Calculated properties

GFN1-xTB (tight binding) predicts that CaMgTi4O8 in Amm2 has a volume per atom of 8.2 Å3/atom.

EAM (force field) gives AgAl4 in R-3m (+1% uniaxial strain along [11-20]) a volume per atom of 16.7 Å3/atom.

r²SCAN gives cristobalite-type PNO in I2$_{1}$2$_{1}$2$_{1}$ (+1% biaxial strain in the (010) plane) a volume per atom of 12.6 Å3/atom.

MACE-MPA-0 (machine-learned potential) predicts that AlCuNiTi in F$\bar{4}$3m (+0.5% biaxial strain in the (001) plane) has a volume per atom of 13.3 Å3/atom.

GGA-PBEsol predicts that PtCu3 in Pm-3m (-1.2% biaxial strain in the (001) plane) has a volume per atom of 12.3 Å3/atom.

r²SCAN gives Au$_{3}$GeS$_{4}$ in I$\bar{4}$2m a volume per atom of 21.8 Å3/atom.

vdW-DF2 gives Ga$_{2}$RbKF$_{6}$ in P1 a volume per atom of 19.2 Å3/atom.

PET-MAD-S 1.6 (machine-learned potential) gives Al$_{6}$CuAg in P4/mmm a volume per atom of 15.3 Å3/atom.

r²SCAN predicts that In$_{2}$Zn$_{2}$MgO$_{6}$ in R3m (+2% biaxial strain in the (11-20) plane) has a volume per atom of 13.0 Å3/atom.

rVV10 predicts that Pt$_{3}$TeS$_{5}$ in Cm (-1.5% uniaxial strain along [010]) has a volume per atom of 20.7 Å3/atom.

DFT-LDA predicts that IrB in Cmcm has a volume per atom of 10.2 Å3/atom.

HSE06+D3(BJ) gives eta-Hf$_{3}$N$_{2}$ in R$\bar{3}$m a volume per atom of 13.5 Å3/atom.

PET-OMAD-S (machine-learned potential) gives Ag3AsSe4 in P-43m (-1.6% biaxial strain in the (111) plane) a volume per atom of 24.9 Å3/atom.

optB88-vdW predicts that Sc$_{6}$O in P$\bar{3}$1m (at 1.5 GPa) has a volume per atom of 20.1 Å3/atom.

r²SCAN+D3(BJ) gives ZnAuIrZr in I$\bar{4}$m2 a volume per atom of 16.2 Å3/atom.

optPBE-vdW gives BaN$_{6}$ in Fddd a volume per atom of 17.4 Å3/atom.

r²SCAN predicts that Ti$_{2}$YN$_{3}$ in I4/mmm (at 1.5 GPa) has a volume per atom of 11.2 Å3/atom.

HSE gives LaLi$_{3}$Sb$_{2}$ in P$\bar{3}$m1 a volume per atom of 22.9 Å3/atom.

vdW-DF-cx gives Ga$_{2}$InN$_{2}$As in P3m1 (at 5 GPa) a volume per atom of 16.0 Å3/atom.

r²SCAN predicts that GaIn$_{2}$RuMg$_{2}$ in C2/m has a volume per atom of 19.5 Å3/atom.

MACE-MPA-0 (machine-learned potential) predicts that Zn$_{3}$Pt in P$\bar{6}$m2 has a volume per atom of 14.9 Å3/atom.

r²SCAN gives ZnSnO3 in Amm2 a volume per atom of 16.6 Å3/atom.

MACE-MPA-0 (machine-learned potential) gives BiSnBa$_{2}$O$_{6}$ in Fm$\bar{3}$m a volume per atom of 16.0 Å3/atom.

r²SCAN+rVV10 predicts that Ti2NiGa in P4/mmm has a volume per atom of 14.2 Å3/atom.